Compound  Case  Functional  Remark  Result
rearranged form of amorphous SiO2 with F  one impact of a neutral 50 eV Ar atom, incident along the normal, aimed at a point 0.1 Å from the middle of the widest gap between the top atoms, on a line that passes 1.84 Å from F 0.5 Å below the top and 1.56 Å from O 1.2 Å below the top, slab at 0 K, depths below the host's highest atom, negative above it  r2SCAN molecular dynamics  the total energy wasn't well conserved; one trajectory, not a mean; a learned potential made the glass  kinetic energy (KE) of the substrate atoms at a simulation time of 539.3 fs 9.59 eV
pristine W(110)  one impact of a neutral 50 eV Ar atom, at normal incidence, aiming point 0.1 Å from the center of the largest gap between surface atoms, line of incidence 1.57 and 1.73 Å from two surface W atoms, substrate at 0 K, depths relative to the highest substrate atom, positive into the substrate  r2SCAN molecular dynamics  one trajectory, not a mean  kinetic energy (KE) of the substrate atoms at a simulation time of 0.8 fs 0.00 eV; kinetic energy (KE) of the substrate atoms at a simulation time of 5 fs 0.00 eV; kinetic energy (KE) of the substrate atoms at a simulation time of 9.2 fs 0.00 eV; kinetic energy (KE) of the substrate atoms at a simulation time of 13.4 fs 0.00 eV; kinetic energy (KE) of the substrate atoms at a simulation time of 17.8 fs 0.02 eV; kinetic energy (KE) of the substrate atoms at a simulation time of 22.4 fs 0.39 eV
Si(100)-(2×1), with one H on each dimer atom  one impact of a neutral 25 eV Ne atom, incident along the normal, on a line that passes 1.92 Å from Si 1.2 Å below the top and 0.14 Å from Si 2.5 Å below the top, slab at 0 K, depths below the host's highest atom, negative above it  r2SCAN molecular dynamics  one trajectory, not a mean  kinetic energy (KE) of the substrate atoms at a simulation time of 27.1 fs 4.81 eV; kinetic energy (KE) of the substrate atoms at a simulation time of 35.1 fs 15.74 eV; kinetic energy (KE) of the substrate atoms at a simulation time of 69.8 fs 8.12 eV; kinetic energy (KE) of the substrate atoms at a simulation time of 105 fs 5.08 eV; kinetic energy (KE) of the substrate atoms at a simulation time of 140.2 fs 3.90 eV; kinetic energy (KE) of the substrate atoms at a simulation time of 175.4 fs 7.39 eV
p(2×1)-O/Mo(110) with O at 0.5 ML in 3-fold hollow sites  one impact of a neutral 50 eV Ar atom, incident at 55° from the normal, on a line that passes 1.28 Å from O 1.1 Å above the top and 1.56 Å from Mo at the top, slab at 0 K, depths below the host's highest atom, negative above it  r2SCAN molecular dynamics  one trajectory, not a mean  kinetic energy (KE) of the substrate atoms at a simulation time of 26.8 fs 4.66 eV; kinetic energy (KE) of the substrate atoms at a simulation time of 31.5 fs 3.48 eV; kinetic energy (KE) of the substrate atoms at a simulation time of 50.7 fs 7.63 eV; kinetic energy (KE) of the substrate atoms at a simulation time of 61.7 fs 11.43 eV; kinetic energy (KE) of the substrate atoms at a simulation time of 80.2 fs 12.20 eV; kinetic energy (KE) of the substrate atoms at a simulation time of 104 fs 9.52 eV
fluorinated monoclinic HfO2(-111), with 18.3 F per nm²  one impact of a neutral 25 eV Br atom, incident along the normal, on a line that passes 1.14 Å from F 1.0 Å above the top and 1.30 Å from Hf 0.5 Å below the top, slab at 0 K, depths below the host's highest atom, negative above it  r2SCAN molecular dynamics  one trajectory, not a mean  kinetic energy (KE) of the substrate atoms at a simulation time of 52.5 fs 7.05 eV; kinetic energy (KE) of the substrate atoms at a simulation time of 60.7 fs 9.85 eV; kinetic energy (KE) of the substrate atoms at a simulation time of 120.3 fs 8.33 eV; kinetic energy (KE) of the substrate atoms at a simulation time of 182.3 fs 9.20 eV; kinetic energy (KE) of the substrate atoms at a simulation time of 215.3 fs 9.22 eV; kinetic energy (KE) of the substrate atoms at a simulation time of 281.3 fs 9.24 eV